First-principles data

compound  space group  system  theory  remark  result
TaC  No. 225  freestanding 0.39-nm-thick (111)-oriented thin film, 3 atomic layers thick, Ta-terminated top and bottom, current in the [10-1] direction at 300 K  DFT-r2SCAN  not checked against measurements  ballistic conductance per width (Fermi level shifted by -0.2 eV) 5.51 G₀/nm; ballistic conductance per width (Fermi level shifted by -0.1 eV) 4.14 G₀/nm; ballistic conductance per width (Fermi level shifted by +0.1 eV) 2.93 G₀/nm; ballistic conductance per width (Fermi level shifted by +0.2 eV) 4.15 G₀/nm
the first intermediate in the aqueous cleavage of the Ge-Si bond of GeH3-SiH3 (a cluster model of SiGe) by F⁻ with NH4⁺  -  3 further explicit waters, etchant at 1 mol/L, its parts already together, direct path with no adduct; at this point: with the bond broken and a new group on the center  ωB97M-V/SMD//B3LYP-D4  -  Ge-Si Wiberg bond order (bond to the leaving group) 0.06; intrinsic atomic orbital charge on the central Ge 0.83 e; intrinsic atomic orbital charge on the leaving Si -0.24 e; Ge-F Wiberg bond order (new bond) 0.52
silicon-rich hydrogenated amorphous silicon nitride (SiN:H) with 13% H (modelled as Si52N56H16)  -  one He atom, at one cell's lowest site, centred 2.48 Å from the nearest atom of the undisturbed glass, closest contact He to H 2.51 Å, at rest  r2SCAN+rVV10  the glass is a bond-switching model  Bader charge of He -0.02 e; largest displacement of an atom of the glass 0.03 Å; strain energy of the glass 0.00 eV
AlN  -  substitutional silver on the aluminum site, charge -1, spin 1/2, about C3v symmetry, nucleus: Ag with 4 N at 2.14 to 2.18 Å, part of the defect, 2.14 Å from the atom with the most spin  r2SCAN on HSE06 geometries  -  net spin on the atom (in its Voronoi cell) 0.301 electrons
ZrN  Fm-3m  in compression along [100], other stresses relaxed  DFT-r2SCAN  -  strain energy (at 0.8% compressive strain) 1.3 meV/atom; strain energy (at 2% compressive strain) 8.2 meV/atom; strain energy (at 4% compressive strain) 35.7 meV/atom; strain energy (at 6% compressive strain) 88.3 meV/atom; strain energy (at 8% compressive strain) 172.1 meV/atom; strain energy (at 10% compressive strain) 293.9 meV/atom
amorphous In-Ga-Zn oxide (In:Ga:Zn = 1:4:1)  -  O atom (bonded to 1 In and 2 Ga; 3.42 Å from the defect) at interstitial H (charge +1; as a hydroxyl; nearest metals Ga at 2.3 Å, Ga at 2.4 Å, Ga at 2.7 Å, Ga at 3.0 Å and Ga at 3.0 Å)  DFT-r2SCAN  such values missed their lab check; a learned potential made the glass  quadrupole coupling C_Q of ¹⁷O 5.57 MHz; field-gradient asymmetry η 0.58
Ti3SiC2  P63/mmc  interstitial Ir  DFT-r2SCAN  -  Bader charge of Ir -2.20 e; magnetic moment of Ir 0 μB; relaxation volume 13.4 Å³; shortest Ir-Si distance 2.30 Å; shortest Ir-Ti distance 2.54 Å
CH3CH(CH3)CH(CH3)CH3 adsorbed on Al/Ru-terminated RuAl(110)  -  -  r2SCAN+rVV10//rev-vdW-DF2  the same calculation in rev-vdW-DF2 missed its lab check; the slab's lower magnetic state isn't used  adsorption energy (negative if bound) -0.89 eV; formation energy (against CH4(g) and H2(g)) 2.70 eV
the reaction Rh(hfac)* + O* → Rh(CF3C(O)CC(CF3)O)* + OH* on Rh(100)  -  hfac: hexafluoroacetylacetonate  harmonic transition-state theory on rev-vdW-DF2  this method missed its lab check on barriers; a bond is so stretched that an adsorbate may be little more than its pieces; the barrier may be too low, as DFT didn't follow the whole path  log10 of the forward rate constant in s⁻¹ (200 °C, per site at unit coverages) 0.7; log10 of the forward rate constant in s⁻¹ (300 °C, per site at unit coverages) 2.8; log10 of the forward rate constant in s⁻¹ (400 °C, per site at unit coverages) 4.2
amorphous indium gallium zinc oxide with an atomic ratio of In:Ga:Zn = 3:2:1  -  H atom (neighbours Ga at 1.63 Å (which has 4 O), In at 1.84 Å (4 O); nearest O at 2.34 and 2.35 Å) at an O vacancy with one H 3.1 Å away (charge 0; as H on metal; the missing O was bonded to 2 In and 2 Ga; the metals nearest to the vacant site are Zn at 2.2 Å, In at 2.2 Å, In at 2.3 Å, In at 2.5 Å and Ga at 3.6 Å)  HSE06 on r2SCAN geometries  a learned potential made the glass; it may ionize in a larger cell; this form is never the stable one in HSE06  net s spin on the atom (in its PAW sphere) 0.007 electrons
a-InZnO (In:Zn = 1:2)  -  O atom (bonded to 1 In and 3 Zn; 2.81 Å from the defect) at an O vacancy holding two H (charge +2; as one H on metal and a hydroxyl; the missing O was bonded to 2 In and 1 Zn; nearest metals Zn at 1.9 Å, In at 2.0 Å, In at 2.0 Å, In at 3.2 Å and Zn at 3.9 Å)  DFT-r2SCAN  such values missed their lab check; a learned potential made the glass; the sign means little, as η is near 1  quadrupole coupling C_Q of ¹⁷O -2.40 MHz; field-gradient asymmetry η 0.90
pristine (-111) facet of monoclinic-phase ZrO2  -  ordered monolayer of the thiol C11H24OS (R-SH → RS* + H*, R = 11-hydroxyundecyl, H* on a surface anion)  BEEF-vdW on rev-vdW-DF2 geometries  not checked against measurements; a small difference, which magnifies errors; at one density or more, protons moved, so the layer isn't quite the equation's product  reaction energy per added molecule (on going from 2.25 to 4.51 per nm², negative if favourable) -0.9 eV
a-GaZnO (Ga:Zn = 1:2)  -  Ga atom (bonded to 4 O at 1.80 to 1.87 Å), pristine, quenched model 7  LAK on r2SCAN geometries  such values missed their lab check; a learned potential made the glass  quadrupole coupling C_Q of ⁷¹Ga 14.6 MHz
amorphous InGaZnO4 quenched at 3 K/ps  -  O atom (neighbours Zn at 2.13 Å (which has 4 O), In at 2.16 Å (5 O), In at 2.16 Å (4 O), In at 2.28 Å (5 O); 2.83 Å from the defect) at an O vacancy (charge +2; the missing O was bonded to 3 In; nearest metals In at 2.2 Å, In at 2.3 Å, In at 2.4 Å, Zn at 2.8 Å and Ga at 3.4 Å), broadened by 1 eV, energy scale aligned to the experimental peak of ZnO  LAK with a full core hole on r2SCAN geometries  such values missed their lab check; a learned potential made the glass; includes a lasting rearrangement of the glass  onset of the O K-edge absorption (where the cross-section reaches 0.25 Mb) 531.60 eV; centroid of the O K-edge absorption (over 528 to 548 eV) 537.95 eV; peak energy of the O K-edge absorption (1st of 2 peaks) 532.9 eV; peak energy of the O K-edge absorption (2nd of 2 peaks) 536.1 eV
Hf2Si2O5N2 in non-crystalline form  -  reaction Hf-O + HBr → Hf-Br + H-O of one molecule with one Hf-O bond, one representative scissile bond of 2.09 Å making angles of 99° and 132° at O, first shells: 5 O and 2 N around the attacked Hf, 3 Hf around the leaving O  PBE0-D3(BJ) on r2SCAN+rVV10 geometries  a learned potential made the glass  theoretical gap of the cell at Γ (before the molecule comes) 5.32 eV
MoP  No. 187  B bound to the P vacancy, boron with 6 Mo in its first coordination shell  DFT-r2SCAN  -  shortest B-Mo distance 2.39 Å; distance of B from the nearest ideal P site (a vacated one) 0.00 Å
hydroxylated β-Ga2O3(010) with a terminal-OH coverage of 5.8 per nm² and a bridging-OH coverage of 5.8 per nm²  -  reaction O-H* + GaBr3 → O-GaBr2* + HBr (first ligand exchange), surface cell area 1.37 nm²  HSE06-D3(BJ)//r2SCAN+rVV10  r2SCAN+rVV10 missed its lab check on barriers; a lower path may exist; the path ends above the lowest product, and the step's own rise may be far lower; the saddle may be that of another motion  overall barrier (largest rise from any state to a later one, desorption included) 1.33 eV
reaction Mo(CH2CHCH2)Cp(CO)2* → Mo(CH2CHCH2)Cp(CO)* + CO* on Mo(111)  -  -  rev-vdW-DF2  -  Mo-C distance in the transition state (breaking bond) 3.14 Å; magnitude of the transition state's imaginary frequency (rigid slab) 89 cm-1; net Bader charge on the adsorbate in the transition state -3.03 e; zero-point correction to the forward barrier -0.08 eV
a shorted capacitor of wurtzite Al0.75Y0.25N (0001) between N-ended HfN(111) electrodes  -  8 cation planes thick, ordered alloy with zigzag chains of the rarer cation, rock-salt HfN strained to fit the film, abrupt single-domain model, at the interface that the polarization points away from  r2SCAN+rVV10  not checked against measurements; an electrode reconstructed; the film reconstructed here  areal density of contacts from the film's Al to the electrode's Hf 16.1 per nm²; shortest length of contacts from the film's Al to the electrode's Hf 2.81 Å; mean length of contacts from the film's Al to the electrode's Hf 3.10 Å; areal density of contacts from the film's Y to the electrode's Hf 21.5 per nm²; shortest length of contacts from the film's Y to the electrode's Hf 3.53 Å; mean length of contacts from the film's Y to the electrode's Hf 3.92 Å
F-43m AlAs containing 3.4×10²⁰ cm⁻³ of Zn_Al defects (1.56% of Al sites)  -  periodic neutral impurities, r2SCAN lattice of the undoped host, spin-orbit coupling neglected  DFT-r2SCAN  not checked against measurements  shift on doping of the lowest level into which the valence band edge splits -0.271 eV; spectral weight of the lowest level into which the valence band edge splits 12 %; shift on doping of the second-lowest level into which the valence band edge splits 0.080 eV; spectral weight of the second-lowest level into which the valence band edge splits 87 %
initially bare α-quartz SiO2(0001), closed by siloxane bridges, after replacing 7.0 O per nm² by S  -  reaction O(surface) + H2S(g) → S(surface) + H2O(g), 1.44 nm² cell  rev-vdW-DF2//r2SCAN+rVV10  not checked against measurements  mean reaction energy (from zero up to this coverage) 1.15 eV; mean reaction energy (from 4.9 per nm² up to this coverage) 1.13 eV
near-interface Ga dangling bond (N3 backbonds) + NH2, SiO2 on polar Al0.25Ga0.75N  -  in Al0.25Ga0.75N, 0.6 Å from the metal-polar Al0.25Ga0.75N(0001)/SiO2 interface (no. 1)  HISS  one site in one model; a lower structure may be missing; the passivant also bonds to other atoms; its depth differs with its charge; the same calculation in HSE06 missed its lab check  transition level above valence band of Al0.25Ga0.75N (+2/0) 1.00 eV
surface reaction Al(CH3O)(CH3)2* → Al(CH3O)(CH3)* + CH3* over Al-terminated D0_23-ZrAl3(110)  -  -  harmonic transition-state theory on r2SCAN+rVV10//rev-vdW-DF2  the same calculation in rev-vdW-DF2 missed its lab check on barriers; no saddle, as the path falls straight to the products  log10 of the forward rate constant in s⁻¹ (200 °C) 13.0; log10 of the forward rate constant in s⁻¹ (300 °C) 13.1; log10 of the forward rate constant in s⁻¹ (400 °C) 13.1; log10 of the backward rate constant in s⁻¹ (300 °C, per site at unit coverages) 11.8; log10 of the reaction probability per collision from the gas (300 °C) 0.0
adsorbate-free amorphous Al2O3  -  etch step (*Br)(*O)(*OH)2AlBr2 → the surface without it + AlBr3(g) (AlBr3 leaving; once the site has reacted with 3 HBr), at the Al that starts bonded to O at 1.86, O at 1.92, O at 1.96, Br at 2.42, Br at 2.60 and Br at 2.65 Å, whose 1.92 Å bond breaks, whose 1.86 Å bond breaks, whose 1.96 Å bond breaks, 1.11 nm² cell  r2SCAN+rVV10  one patch of a glass that a learned potential made; the saddle covers only part of the step; the saddle may be that of another motion  zero-point correction to the activation barrier -0.02 eV